SiCl4* on Si-terminated NbSi2(10-12) precovered by CH3O* at 3.9 nm⁻², 1.53 nm² cell; rev-vdW-DF2; adsorbate Cl–Si bond length: 2.04 angstrom